Relaxed structures from a DFT study of these cases:
- the reaction Ag* + pyridine(g) → Ag(py)* (py = pyridine) at a top Ag atom (originally bonded to 4 Cl) on AgCl(100)
- the reaction Ag(py)* + Cl* → Ag vacancy + AgCl(py)(g) (py = pyridine) at a top Ag atom (originally bonded to 4 Cl) on AgCl(100)
- the reaction Ag* + Cl* → Ag vacancy + AgCl(g) at a top Ag atom (originally bonded to 4 Cl) on AgCl(100)
- the reaction Ag* + Cl* + pyridine(g) → Ag vacancy + AgCl(py)(g) (py = pyridine) at a top Ag atom (originally bonded to 4 Cl) on AgCl(100)
- the etch reaction AgCl(s) + pyridine(g) → AgCl(py)(g) (py = pyridine) of bulk AgCl (Fm-3m)
- a top Ag atom (originally bonded to 4 Cl) carrying 1 py (py = pyridine) on AgCl(100)

They can include metastable forms and reference structures, such as a clean host or a free molecule. Learned potentials proposed many of the starting structures, and made any amorphous part.

A slab (Ag48C5Cl48H5N), relaxed in r2SCAN+rVV10 with the first 24 atoms held:
107
Lattice="14.0213 0 0 5.3928 12.9428 0 0 0 27.5" pbc="T T F"
Cl 13.381 0.359 6.003
Cl 8.549 1.81 6.003
Cl 2.591 2.523 6
Cl 11.781 3.973 6.004
Cl 5.829 4.673 6.002
Cl 15.015 6.129 6.002
Cl 9.067 6.83 6.003
Cl 4.235 8.28 6.004
Cl 12.298 8.995 6
Cl 7.466 10.445 6.003
Cl 15.536 11.145 6.001
Cl 10.701 12.6 6.002
Ag 2.151 0.053 6.426
Ag 11.001 1.276 6.421
Ag 5.385 2.205 6.422
Ag 14.23 3.431 6.425
Ag 8.618 4.361 6.425
Ag 3.445 5.585 6.424
Ag 11.858 6.525 6.427
Ag 6.687 7.746 6.421
Ag 15.091 8.678 6.423
Ag 9.914 9.901 6.424
Ag 18.325 10.831 6.424
Ag 13.153 12.059 6.423
Ag 0.03 0.016 8.668
Ag 8.624 1.058 8.666
Ag 3.266 2.156 8.673
Ag 11.862 3.223 8.654
Ag 6.509 4.316 8.721
Ag 15.109 5.385 8.668
Ag 9.734 6.466 8.679
Ag 4.318 7.542 8.656
Ag 12.955 8.634 8.677
Ag 7.529 9.681 8.674
Ag 16.206 10.802 8.669
Ag 10.775 11.848 8.662
Cl 11.3 0.532 9.006
Cl 5.973 1.685 9.029
Cl 14.558 2.697 9.005
Cl 9.183 3.806 9.034
Cl 3.787 4.828 9.028
Cl 12.437 5.962 9.005
Cl 6.982 6.947 9.034
Cl 15.678 8.118 9.005
Cl 10.191 9.133 9.003
Cl 4.891 10.277 9.007
Cl 13.443 11.304 9.002
Cl 8.13 12.433 9.004
Cl 11.877 3.254 11.431
Cl 4.31 7.568 11.443
Cl 10.731 11.847 11.441
Cl 14.036 0.044 11.451
Cl 8.609 1.072 11.453
Cl 3.247 2.189 11.492
Cl 15.056 5.429 11.465
Cl 9.711 6.51 11.496
Cl 12.939 8.677 11.471
Cl 7.503 9.736 11.465
Cl 16.189 10.845 11.463
Cl 6.536 4.309 11.73
Ag 11.323 0.584 11.843
Ag 5.937 1.612 11.825
Ag 14.557 2.741 11.825
Ag 3.745 4.885 11.775
Ag 12.39 5.997 11.826
Ag 15.651 8.148 11.797
Ag 10.194 9.188 11.835
Ag 13.437 11.343 11.816
Ag 8.083 12.461 11.841
Ag 9.215 3.791 11.855
Ag 6.98 7.055 11.859
Ag 4.834 10.301 11.858
Ag 9.198 0.468 14.022
Ag 12.387 2.516 13.98
Ag 4.775 6.93 14.042
Ag 16.579 10.126 14.032
Ag 11.273 11.244 14.034
Ag 5.838 12.237 14.03
Ag 3.536 1.54 14.099
Ag 15.358 4.849 14.074
Ag 10.086 5.729 14.052
Ag 13.232 7.982 14.089
Ag 8.011 9.128 14.054
Ag 6.812 3.736 14.172
Cl 5.971 0.871 14.439
Cl 9.679 2.94 14.417
Cl 1.059 2.228 14.499
Cl 3.983 4.58 14.458
Cl 12.589 5.219 14.472
Cl 7.686 6.645 14.514
Cl 15.691 7.553 14.461
Cl 10.831 8.767 14.509
Cl 5.062 9.435 14.486
Cl 14.05 11.005 14.488
Cl 8.26 11.673 14.505
Cl 17.404 12.86 14.475
N 6.869 3.67 16.413
H 7.844 1.856 16.452
H 5.896 5.479 16.565
C 7.432 2.646 17.066
C 6.342 4.67 17.129
C 7.491 2.585 18.449
C 6.36 4.686 18.514
H 7.956 1.734 18.927
H 5.921 5.521 19.046
C 6.946 3.625 19.188
H 6.976 3.608 20.27

A slab (Ag48C5Cl48H5N), relaxed in r2SCAN+rVV10 with the first 24 atoms held:
107
Lattice="14.0213 0 0 5.3928 12.9428 0 0 0 27.5" pbc="T T F"
Cl 13.381 0.359 6.003
Cl 8.549 1.81 6.003
Cl 2.591 2.523 6
Cl 11.781 3.973 6.004
Cl 5.829 4.673 6.002
Cl 15.015 6.129 6.002
Cl 9.067 6.83 6.003
Cl 4.235 8.28 6.004
Cl 12.298 8.995 6
Cl 7.466 10.445 6.003
Cl 15.536 11.145 6.001
Cl 10.701 12.6 6.002
Ag 2.151 0.053 6.426
Ag 11.001 1.276 6.421
Ag 5.385 2.205 6.422
Ag 14.23 3.431 6.425
Ag 8.618 4.361 6.425
Ag 3.445 5.585 6.424
Ag 11.858 6.525 6.427
Ag 6.687 7.746 6.421
Ag 15.091 8.678 6.423
Ag 9.914 9.901 6.424
Ag 18.325 10.831 6.424
Ag 13.153 12.059 6.423
Ag 0.03 0.017 8.667
Ag 8.623 1.058 8.665
Ag 3.266 2.156 8.672
Ag 11.862 3.223 8.653
Ag 6.509 4.317 8.722
Ag 15.109 5.384 8.667
Ag 9.734 6.466 8.679
Ag 4.318 7.542 8.656
Ag 12.954 8.634 8.677
Ag 7.529 9.681 8.673
Ag 16.205 10.802 8.669
Ag 10.775 11.849 8.661
Cl 11.3 0.532 9.006
Cl 5.973 1.685 9.029
Cl 14.559 2.696 9.005
Cl 9.183 3.806 9.033
Cl 3.788 4.828 9.028
Cl 12.437 5.962 9.005
Cl 6.982 6.947 9.034
Cl 15.677 8.118 9.005
Cl 10.19 9.133 9.003
Cl 4.891 10.277 9.006
Cl 13.443 11.304 9.001
Cl 8.13 12.432 9.004
Cl 14.035 0.043 11.45
Cl 11.877 3.254 11.429
Cl 4.31 7.569 11.443
Cl 10.731 11.847 11.441
Cl 8.608 1.072 11.452
Cl 3.247 2.188 11.49
Cl 15.055 5.428 11.464
Cl 9.711 6.511 11.497
Cl 12.939 8.678 11.471
Cl 7.503 9.735 11.465
Cl 16.188 10.845 11.463
Cl 6.537 4.309 11.732
Ag 11.322 0.584 11.841
Ag 5.936 1.612 11.826
Ag 14.557 2.74 11.825
Ag 3.745 4.885 11.773
Ag 12.39 5.998 11.826
Ag 15.651 8.148 11.797
Ag 10.194 9.188 11.835
Ag 13.437 11.343 11.816
Ag 8.083 12.461 11.841
Ag 9.217 3.791 11.852
Ag 6.979 7.055 11.858
Ag 4.834 10.302 11.858
Ag 9.197 0.465 14.019
Ag 12.386 2.517 13.98
Ag 4.776 6.93 14.042
Ag 16.578 10.124 14.032
Ag 11.273 11.242 14.033
Ag 5.837 12.237 14.031
Ag 3.541 1.542 14.097
Ag 15.355 4.847 14.073
Ag 10.081 5.726 14.053
Ag 13.229 7.981 14.089
Ag 8.01 9.129 14.053
Ag 6.813 3.737 14.173
Cl 5.974 0.867 14.44
Cl 9.677 2.938 14.414
Cl 1.062 2.226 14.497
Cl 3.982 4.579 14.457
Cl 12.586 5.217 14.471
Cl 7.683 6.647 14.517
Cl 15.688 7.55 14.46
Cl 10.829 8.766 14.51
Cl 5.058 9.436 14.486
Cl 14.051 11.002 14.49
Cl 8.259 11.673 14.504
Cl 17.403 12.863 14.475
H 7.85 1.857 16.449
N 6.869 3.667 16.413
H 5.888 5.472 16.568
C 7.432 2.643 17.065
C 6.335 4.662 17.131
C 7.485 2.577 18.448
C 6.346 4.674 18.516
H 7.953 1.726 18.925
H 5.901 5.504 19.048
C 6.932 3.611 19.188
H 6.958 3.591 20.271

A slab (Ag48C5Cl48H5N), relaxed in r2SCAN+rVV10 with the first 24 atoms held:
107
Lattice="14.0213 0 0 5.3928 12.9428 0 0 0 27.5" pbc="T T F"
Cl 13.381 0.359 6.003
Cl 8.549 1.81 6.003
Cl 2.591 2.523 6
Cl 11.781 3.973 6.004
Cl 5.829 4.673 6.002
Cl 15.015 6.129 6.002
Cl 9.067 6.83 6.003
Cl 4.235 8.28 6.004
Cl 12.298 8.995 6
Cl 7.466 10.445 6.003
Cl 15.536 11.145 6.001
Cl 10.701 12.6 6.002
Ag 2.151 0.053 6.426
Ag 11.001 1.276 6.421
Ag 5.385 2.205 6.422
Ag 14.23 3.431 6.425
Ag 8.618 4.361 6.425
Ag 3.445 5.585 6.424
Ag 11.858 6.525 6.427
Ag 6.687 7.746 6.421
Ag 15.091 8.678 6.423
Ag 9.914 9.901 6.424
Ag 18.325 10.831 6.424
Ag 13.153 12.059 6.423
Ag 11.86 3.221 8.65
Ag 0.035 0.017 8.67
Ag 8.63 1.057 8.659
Ag 3.265 2.163 8.677
Ag 6.509 4.322 8.723
Ag 15.114 5.384 8.667
Ag 9.737 6.467 8.689
Ag 4.32 7.546 8.657
Ag 12.959 8.638 8.68
Ag 7.531 9.687 8.68
Ag 16.204 10.8 8.673
Ag 10.779 11.846 8.663
Cl 11.304 0.53 9.005
Cl 5.975 1.69 9.023
Cl 14.561 2.695 9.003
Cl 9.182 3.811 9.03
Cl 3.795 4.831 9.029
Cl 12.441 5.964 9.002
Cl 6.984 6.951 9.034
Cl 15.681 8.119 9.003
Cl 10.188 9.129 9.005
Cl 4.895 10.282 9.006
Cl 13.442 11.307 9.002
Cl 8.139 12.436 9.002
Cl 8.607 1.078 11.444
Cl 11.873 3.25 11.425
Cl 4.304 7.577 11.444
Cl 10.739 11.838 11.449
Cl 0.022 0.047 11.458
Cl 3.25 2.189 11.501
Cl 15.068 5.42 11.462
Cl 9.718 6.505 11.519
Cl 12.955 8.683 11.475
Cl 7.5 9.737 11.48
Cl 16.184 10.849 11.468
Cl 6.544 4.319 11.746
Ag 11.326 0.585 11.84
Ag 5.936 1.61 11.798
Ag 14.556 2.74 11.817
Ag 9.219 3.785 11.843
Ag 3.752 4.889 11.778
Ag 12.406 6.001 11.806
Ag 6.979 7.061 11.844
Ag 15.655 8.147 11.801
Ag 10.2 9.177 11.825
Ag 13.434 11.349 11.831
Ag 8.092 12.463 11.83
Ag 4.834 10.312 11.855
Ag 9.179 0.442 14.003
Ag 12.372 2.544 13.986
Ag 4.77 6.937 14.041
Ag 16.563 10.117 14.038
Ag 3.512 1.605 14.127
Ag 15.324 4.88 14.094
Ag 9.972 5.675 14.086
Ag 13.186 7.995 14.108
Ag 8.029 9.201 14.08
Ag 11.278 11.332 14.075
Ag 5.796 12.239 14.055
Ag 6.827 3.795 14.194
Cl 5.967 0.939 14.436
Cl 9.665 2.911 14.424
Cl 1.022 2.293 14.513
Cl 3.981 4.584 14.46
Cl 12.498 5.269 14.451
Cl 7.649 6.718 14.527
Cl 15.651 7.532 14.465
Cl 10.81 8.866 14.51
Cl 5.03 9.447 14.492
Cl 14.057 10.985 14.51
Cl 8.227 11.754 14.511
Cl 17.383 12.88 14.478
N 6.87 3.739 16.433
H 7.855 1.931 16.481
H 5.88 5.54 16.575
C 7.422 2.713 17.092
C 6.317 4.729 17.144
C 7.444 2.639 18.475
C 6.298 4.733 18.529
H 7.903 1.787 18.958
H 5.84 5.559 19.056
C 6.873 3.669 19.209
H 6.875 3.642 20.291

A slab (Ag48C5Cl48H5N), relaxed in r2SCAN+rVV10 with the first 24 atoms held:
107
Lattice="14.0213 0 0 5.3928 12.9428 0 0 0 27.5" pbc="T T F"
Cl 13.381 0.359 6.003
Cl 8.549 1.81 6.003
Cl 2.591 2.523 6
Cl 11.781 3.973 6.004
Cl 5.829 4.673 6.002
Cl 15.015 6.129 6.002
Cl 9.067 6.83 6.003
Cl 4.235 8.28 6.004
Cl 12.298 8.995 6
Cl 7.466 10.445 6.003
Cl 15.536 11.145 6.001
Cl 10.701 12.6 6.002
Ag 2.151 0.053 6.426
Ag 11.001 1.276 6.421
Ag 5.385 2.205 6.422
Ag 14.23 3.431 6.425
Ag 8.618 4.361 6.425
Ag 3.445 5.585 6.424
Ag 11.858 6.525 6.427
Ag 6.687 7.746 6.421
Ag 15.091 8.678 6.423
Ag 9.914 9.901 6.424
Ag 18.325 10.831 6.424
Ag 13.153 12.059 6.423
Ag 11.861 3.222 8.65
Ag 0.037 0.019 8.669
Ag 8.631 1.058 8.657
Ag 3.265 2.161 8.675
Ag 6.511 4.322 8.724
Ag 15.118 5.387 8.669
Ag 9.739 6.468 8.689
Ag 4.32 7.546 8.656
Ag 12.958 8.64 8.68
Ag 7.529 9.686 8.679
Ag 16.205 10.801 8.674
Ag 10.783 11.848 8.666
Cl 11.306 0.529 9.005
Cl 5.976 1.69 9.023
Cl 14.561 2.697 9.002
Cl 9.184 3.813 9.029
Cl 3.796 4.83 9.029
Cl 12.444 5.965 9.003
Cl 6.984 6.951 9.035
Cl 15.681 8.119 9.003
Cl 10.188 9.13 9.004
Cl 4.895 10.282 9.006
Cl 13.444 11.307 9.002
Cl 8.142 12.434 9.002
Cl 8.607 1.08 11.441
Cl 11.874 3.251 11.424
Cl 4.303 7.58 11.445
Cl 0.021 0.048 11.456
Cl 3.25 2.189 11.498
Cl 15.071 5.42 11.465
Cl 9.718 6.507 11.521
Cl 12.954 8.685 11.474
Cl 7.498 9.738 11.479
Cl 16.184 10.847 11.47
Cl 10.743 11.839 11.453
Cl 6.546 4.317 11.747
Ag 11.326 0.585 11.839
Ag 5.933 1.609 11.801
Ag 14.556 2.741 11.816
Ag 9.222 3.788 11.844
Ag 3.758 4.889 11.776
Ag 12.407 6.001 11.804
Ag 6.979 7.058 11.845
Ag 15.651 8.145 11.803
Ag 10.198 9.18 11.823
Ag 13.438 11.351 11.833
Ag 8.093 12.462 11.828
Ag 4.834 10.313 11.857
Ag 9.176 0.437 13.993
Ag 12.37 2.547 13.986
Ag 4.766 6.937 14.039
Ag 16.561 10.117 14.042
Ag 3.519 1.605 14.121
Ag 15.32 4.879 14.098
Ag 9.966 5.679 14.092
Ag 13.191 7.996 14.102
Ag 8.028 9.205 14.077
Ag 11.276 11.331 14.082
Ag 5.793 12.241 14.052
Ag 6.828 3.804 14.196
Cl 5.976 0.939 14.438
Cl 9.665 2.911 14.419
Cl 12.495 5.276 14.45
Cl 1.021 2.29 14.509
Cl 3.978 4.581 14.457
Cl 7.643 6.724 14.531
Cl 15.657 7.53 14.471
Cl 10.808 8.863 14.506
Cl 5.029 9.449 14.495
Cl 14.055 10.981 14.514
Cl 8.228 11.76 14.508
Cl 17.378 12.882 14.477
N 6.869 3.744 16.435
H 7.884 1.953 16.48
H 5.847 5.527 16.579
C 7.432 2.723 17.092
C 6.294 4.72 17.147
C 7.444 2.641 18.475
C 6.263 4.715 18.532
H 7.913 1.794 18.957
H 5.786 5.53 19.06
C 6.848 3.656 19.21
H 6.841 3.622 20.292

A molecule (AgC5ClH5N), relaxed in r2SCAN+rVV10:
13
AgC5ClH5N
Ag -1.516 2.152 -1.348
Cl -2.678 3.793 -2.384
N -0.434 0.62 -0.385
C -0.941 -0.014 0.683
C -0.264 -1.028 1.339
C 0.989 -1.406 0.879
C 1.518 -0.753 -0.225
C 0.779 0.251 -0.827
H -1.921 0.311 1.01
H -0.719 -1.507 2.196
H 1.543 -2.196 1.371
H 2.49 -1.011 -0.621
H 1.155 0.786 -1.689
